compound & symmetry & functional & computed band gap [eV] \\
\hline
orthorhombic Cl2H6MgN2 & Imma & DFT-HSE06 & 6.41 \\
monoclinic As2MnO8Sr & C2/m & DFT-HSE06 & 3.47 \\
rhombohedral MnO6Tl3 & R-3 & DFT-r2SCAN & 0.00 \\
RbTlFeCl4 & P-1 & DFT-HSE06 & 3.63 \\
monoclinic AlGeLaO5 & C2/c & DFT-HSE06 & 5.49 \\
Sr3NiOs2O9 & P-3m1 & DFT-HSE06 & 2.40 \\
Ba2InAlO5 & P63/mmc & GW (G₀W₀@r2SCAN) & 3.94 \\
Rb2NaCoF6 & Immm & GW (G₀W₀@r2SCAN) & 4.22 \\